{"compound": "HfPdRhSn (110) surface", "space_group": "F-43m", "system": "6.9 Å thick", "method": "HSE03", "remark": "doubtful: it includes the strain energy of another functional's geometry", "surface energy [J/m²]": 1.37}
{"compound": "CsGaHg2Te4 (001) surface", "space_group": "I222", "system": "9.4 Å thick", "method": "PBEsol", "surface energy [J/m²]": 0.12}